First-principles data

## Al4CO4 (Cmc21), Te substituting for Al (site 3 of 3), 1 in 24
GGA-PBEsol results
calculated E$_{gap}$ (HOMO-LUMO): 0.602 eV

## Sn$_{2}$Ge$_{9}$Si (P3m1), substitutional Ga impurity at the Sn site ($\mathrm{Ga_{Sn}}$) (site 1 of 2), 1 out of 8
LDA results
calculated E$_{gap}$ (HOMO-LUMO): 0.000 eV

## Al$_{2}$Mg$_{2}$Se$_{3}$Te$_{2}$ (P$\bar{3}$m1), neutral Al antisite on the Mg site ($\mathrm{Al_{Mg}}$), supercell of 36 atoms
HSE06+D3(BJ) results
calculated E$_{gap}$ (HOMO-LUMO): 0.000 eV

## Ga$_{5}$In$_{2}$As$_{6}$Sb (R3m), neutral Ga antisite on the As site ($\mathrm{Ga_{As}}$) (site 4 of 6), supercell of 42 atoms
PBEsol0 results
remark: doubtful: the moment doesn't fit the electron count, so bands are partly filled on this k-mesh
calculated E$_{gap}$ (HOMO-LUMO): 0.000 eV
total magnetic moment per cell: 1 Bohr magnetons
largest atomic spin magnetic moment: 0.117 Bohr magnetons

## chalcopyrite zinc tin arsenide (I$\bar{4}$2d)
OFR2 results
calculated E$_{gap}$ (HOMO-LUMO): 0.098 eV

## In2GaAlAs4 (Pm), O on the As site (next to 1 Ga and 3 In), sublattice concentration 1/16
GGA-PBEsol results
calculated E$_{gap}$ (HOMO-LUMO): 0.000 eV

## Sc6ReO12 (R-3), neutral He interstitial, 38-atom cell
r2SCAN50 results
calculated E$_{gap}$ (HOMO-LUMO): 5.082 eV
total magnetic moment per cell: 2 Bohr magnetons
largest atomic spin magnetic moment: 0.584 Bohr magnetons

## 2H-MoTe2 (P63/mmc), K substituting for Mo, 1 in 8
LDA results
calculated E$_{gap}$ (HOMO-LUMO): 0.000 eV

## NaAlSe2 (I-42d), Br substituting for Se, 1 in 16
M11 results
calculated E$_{gap}$ (HOMO-LUMO): 4.137 eV
total magnetic moment per cell: 1 Bohr magnetons
largest atomic spin magnetic moment: 0.114 Bohr magnetons

## Zn$_{2}$Hg$_{2}$SeTe$_{3}$ (Pm)
HSE06 results
calculated E$_{gap}$ (HOMO-LUMO): 0.460 eV

## chalcopyrite CuBS$_{2}$, substitutional Ge impurity at the Cu site ($\mathrm{Ge_{Cu}}$), 1 out of 8
HSE06 results
calculated E$_{gap}$ (HOMO-LUMO): 0.000 eV

## W$_{2}$La$_{2}$O$_{9}$ (P$\bar{1}$), substitutional Cd impurity at the La site ($\mathrm{Cd_{La}}$) (site 2 of 2), 1 out of 4
DD-r2SCANH results
calculated E$_{gap}$ (HOMO-LUMO): 2.931 eV
total magnetic moment per cell: 1 Bohr magnetons
largest atomic spin magnetic moment: 0.552 Bohr magnetons

## MnCuTlSe$_{2}$ (I$\bar{4}$m2), neutral vacancy on the Cu sublattice ($\mathrm{V_{Cu}}$), supercell of 25 atoms
GGA-PBEsol results
remark: not the ground state
calculated E$_{gap}$ (HOMO-LUMO): 0.000 eV

## CdAs2 (I4122), Mo substituting for Cd, 1 in 16
GGA-PBEsol results
remark: doubtful: the moment doesn't fit the electron count, so bands are partly filled on this k-mesh
calculated E$_{gap}$ (HOMO-LUMO): 0.000 eV

## PtZrSi (P31m)
r²SCAN results
calculated E$_{gap}$ (HOMO-LUMO): 0.000 eV

## LiZn2GaO4 (I-42m), neutral Zn vacancy, 32-atom cell
DD-r2SCANH results
calculated E$_{gap}$ (HOMO-LUMO): 2.442 eV
total magnetic moment per cell: 2 Bohr magnetons
largest atomic spin magnetic moment: 0.477 Bohr magnetons

## ordered Ga$_{0.25}$Al$_{0.75}$As (P3m1), neutral Al antisite on the As site ($\mathrm{Al_{As}}$) (site 4 of 4), supercell of 32 atoms
HSE06 results
calculated E$_{gap}$ (HOMO-LUMO): 0.000 eV

## In3As2Sb (Pmm2), Se substituting for As (site 2 of 3), 12.5% Se
HSE06 results
calculated E$_{gap}$ (HOMO-LUMO): 0.000 eV

## Zn$_{2}$Mo$_{3}$N (P4$_{1}$32)
r²SCAN results
calculated E$_{gap}$ (HOMO-LUMO): 0.000 eV

## Sn$_{5}$Ge$_{2}$Si$_{5}$ (P1), neutral vacancy on the Ge sublattice ($\mathrm{V_{Ge}}$) (next to 2 Si and 2 Sn), supercell of 24 atoms
HSE06 results
calculated E$_{gap}$ (HOMO-LUMO): 0.000 eV

## Cd2Hg2Se3Te (R3m), Sb substituting for Te, 1 in 4
GGA-PBEsol results
remark: doubtful: the moment doesn't fit the electron count, so bands are partly filled on this k-mesh
calculated E$_{gap}$ (HOMO-LUMO): 0.000 eV

## Ga$_{2}$NP (Cm)
WC results
calculated E$_{gap}$ (HOMO-LUMO): 0.000 eV

## Pb3O4 (Pbam), Ir substituting for Pb (site 1 of 2), 1 in 12
r2SCAN+rVV10 results
calculated E$_{gap}$ (HOMO-LUMO): 0.000 eV

## SnMn$_{2}$CaO$_{6}$ (R3)
r²SCAN results
calculated E$_{gap}$ (HOMO-LUMO): 0.515 eV